compound	symmetry	system	functional	remark	theoretical band gap Eg [eV]
orthorhombic hafnium niobium oxide (Hf3NbO8)	Cmmm	+2% strain along the [001] axis, no transverse cell relaxation	HSE	doubtful: a missing or small moment may come from starting with too little spin, or none	0.00